Simulation summary

compound, space group, theory, volume-normalised absorption cross-section of a small spherical particle in water over 400–700 nm [μm²/μm³], volume-normalised absorption cross-section of a small spherical particle in water over 700–1350 nm [μm²/μm³]
orthorhombic LiBaTl4, Cmcm, DFT-r2SCAN, 18, 3.5
Th3P4-type Nd3Te4, -, r2SCAN+rVV10, 6.3, 6.3
hexagonal Sc3Ni7B2, P6_3/mmc, DFT-r2SCAN, 17, 4.0
Y10Ga3Te3, P-62m, DFT-r2SCAN, 19, 6.2
Ti2FeRh, Fm-3m, DFT-r2SCAN, 12, 4.1
orthorhombic Ga4BiAs3, Amm2, r2SCAN+rVV10, 7.1, 1.3
trigonal YAl2Si2, P-3m1, DFT-r2SCAN, 12, 7.3
trigonal Ti3Ni4Al2, P-3m1, DFT-r2SCAN, 11, 5.4
monoclinic Ba5Pd2Zn5, C2/m, DFT-r2SCAN, 34, 6.5
Mg5AuIn, P4/mmm, DFT-r2SCAN, 10, 4.0
hexagonal Zr4InGaC2, P-6m2, DFT-r2SCAN, 15, 5.6
monoclinic PdAu3Al2, C2/m, DFT-r2SCAN, 21, 3.4
monoclinic MgSnN, C2/m, r2SCAN+rVV10, 37, 6.0
YMgPt2P2, P63/mmc, DFT-r2SCAN, 27, 6.4
tetragonal Hf2NbFe, P4/mmm, DFT-r2SCAN, 15, 4.0
orthorhombic La2Cu3Ga, Fmmm, DFT-r2SCAN, 28, 4.2